{"compound": "Tl in place of Ge or Si at the interface of Si0.75Ge0.25 on Si(110)", "system": "0.6×10¹⁴ per cm²", "method": "r2SCAN", "remark": "the alloy is an ordered stand-in", "segregation energy (from the interior of Si) [eV]": -0.09, "segregation energy (from the interior of Si0.75Ge0.25) [eV]": 0.02}
{"compound": "cubic MgTe2(100) with a hexagonal CoSn(20-21) overlayer", "method": "r²SCAN+rVV10", "shortest distance across [Å]": 2.36, "interface dipole [eV]": 0.05}
{"compound": "interface between Mo2B and ZnSe(001)", "method": "r²SCAN with HSE06 band edges", "remark": "this method failed its lab check", "electron barrier [eV]": 1.76, "hole barrier [eV]": 0.53}
{"compound": "interface between NbB2 and O-terminated diamond(100)", "method": "r²SCAN with HSE06 band edges", "remark": "this method failed its lab check", "electron barrier [eV]": 3.58, "hole barrier [eV]": 1.72}
{"compound": "interface between Y3Au2 and Ge(100)", "method": "r²SCAN with HSE06 band edges", "remark": "this method failed its lab check", "electron barrier [eV]": 0.25, "hole barrier [eV]": 0.41}
{"compound": "S_Si at the C54-TiSi2(010)/Si(001) interface", "system": "impurity sheet density 1.35×10¹⁴ cm⁻²", "method": "r2SCAN", "remark": "the contact is strongly strained; an idealized interface; this method failed its lab check", "energy relative to the main interface site (in place of Si, in the third atomic layer of C54-TiSi2) [eV]": 0.58, "energy relative to the main interface site (in place of Si, in the interior of C54-TiSi2) [eV]": 0.79}
{"compound": "amorphous Ca0.9Si0.1O1.1 on 4H-SiC", "method": "dielectric-dependent PBE0", "remark": "a learned potential made the glass", "calculated insulator gap [eV]": 5.271}
{"compound": "tetragonal MgGeP2(110)/tetragonal AgGaSe2(110) heterojunction", "method": "r²SCAN+rVV10", "remark": "not checked against measurements", "valence offset (film less substrate) [eV]": -0.24, "conduction offset (film less substrate) [eV]": 0.63}
{"compound": "KTa0.25Sb0.75O3/CaZrO3 (substrate: KTa0.25Sb0.75O3(001))", "method": "a dielectric-dependent hybrid+SOC", "remark": "this method failed a lab check: barrier for electrons", "electron barrier from the first layer into the second [eV]": 3.140}
{"compound": "largely disordered LaW/HfSiO4 gate stack", "method": "r²SCAN with HSE06 band edges", "remark": "a learned potential made the glass; doubtful", "hole barrier [eV]": 5.09}
{"compound": "interface between AuPb2 and β-Ga2O3(001)", "method": "r²SCAN with HSE06 band edges", "remark": "this method failed its lab check", "electron barrier [eV]": 1.15, "hole barrier [eV]": 3.03}
{"compound": "hexagonal WC(10-10) with an orthorhombic LaLuO3(100) overlayer", "method": "r²SCAN+rVV10", "remark": "this method missed its lab check", "static permittivity of the film's bulk crystal along the normal": 25.0, "electronic permittivity of the film's bulk crystal along the normal": 4.44}
{"compound": "rhombohedral LaCuO2(01-12) with a cubic TaC(100) overlayer", "method": "r²SCAN+rVV10", "shortest distance across [Å]": 1.89, "interface dipole [eV]": 1.05}
{"compound": "I4/mmm Mn3Ga(001) on F-43m AlSb(100)", "method": "r²SCAN+rVV10", "remark": "this method failed a lab check: work of separation", "work of separation [J/m²]": 1.94}
{"compound": "Pm-3n V3Sb(111) on Fm-3m HgF2(111)", "method": "r²SCAN+rVV10 with HSE06 band edges", "remark": "this method failed a lab check: a barrier's change between two metals on one substrate", "electron barrier [eV]": -0.46, "hole barrier [eV]": 2.94}
{"compound": "rhombohedral MgB9N(0001) with a hexagonal TaGe2(0001) overlayer", "method": "r²SCAN+rVV10", "shortest distance across [Å]": 2.20, "interface dipole [eV]": 0.23}
{"compound": "tetragonal Pb2ZrTiO6(110) [perovskite (100)]/cubic ZnAl2O4(100) heterojunction", "method": "r²SCAN+rVV10 with HSE06 band edges", "valence offset (film less substrate) [eV]": 0.80}
{"compound": "Te in place of Ge at the interface of NiGe(001) on Ge(001)", "system": "1.03×10¹⁴ per cm²", "method": "r2SCAN", "remark": "the Fermi level reaches a band edge; an idealized interface; this method failed its lab check", "shift of the electron barrier (doped less clean) [eV]": 0.00}
{"compound": "Zr_Ti at the C49-TiSi2(010)/Si(001) interface", "system": "impurity sheet density 1.69×10¹⁴ cm⁻²", "method": "r2SCAN", "remark": "an idealized interface; this method failed its lab check", "shift of the electron barrier (doped less clean) [eV]": 0.01}
{"compound": "cubic AlAs(110)/tetragonal InGaP2(112) [zincblende (110)] heterojunction", "method": "r²SCAN+rVV10 with HSE06 band edges", "remark": "not checked against measurements", "valence offset (film less substrate) [eV]": -0.20, "conduction offset (film less substrate) [eV]": 0.00}
{"compound": "cubic LaAlO3(110) with a monoclinic Sr2B2O5(001) overlayer", "method": "r²SCAN+rVV10", "work of separation [J/m²]": 1.39, "shortest distance across [Å]": 2.41, "interface dipole [eV]": -1.65}
{"compound": "interface between HfOs and GaP(110)", "method": "r²SCAN with HSE06 band edges", "remark": "this method failed its lab check", "electron barrier [eV]": 1.01, "hole barrier [eV]": 1.22}
{"compound": "amorphous Ti0.6Nb0.4O2.2 on GaN", "method": "r²SCAN with hybrid band edges", "remark": "a learned potential made the glass", "hole barrier [eV]": 1.192}
{"compound": "GaAs0.5625P0.4375/In0.25Al0.75As0.9375P0.0625 (substrate: GaAs(001))", "method": "HSE06+SOC", "electron barrier from the first layer into the second [eV]": -0.094, "hole barrier from the first layer into the second [eV]": 0.229, "calculated first layer's gap [eV]": 1.672, "calculated second layer's gap [eV]": 1.807}